Calculated properties

At the r²SCAN level, the (31-2) facet of OsTi5 (No. 12) shows an E_vac − EF of 4.40 eV.